| compound | case | method | remark | quadrupole coupling C_Q of ¹¹⁵In [MHz] | field-gradient asymmetry η |
|---|---|---|---|---|---|
| InGaZnO4 in the amorphous state | In atom (with a share of the trapped electrons; neighbours O at 2.14, 2.22, 2.24, 2.41 and 2.47 Å; nearest metal Zn at 2.61 Å; 2.01 Å from the defect) at an O vacancy holding one H (charge -1; as H on metal; the missing O was bonded to 3 In and 1 Zn; nearest metals Zn at 1.7 Å, In at 2.0 Å, In at 2.3 Å, In at 2.3 Å and Zn at 3.0 Å) | r2SCAN meta-GGA | such values missed their lab check, which had only other elements; a learned potential made the glass; it may ionize in a larger cell; metals trap two of the electrons, and in HSE06 such forms are almost never as stable as charge +1; the sign means little, as η is near 1 | 198 | 0.95 |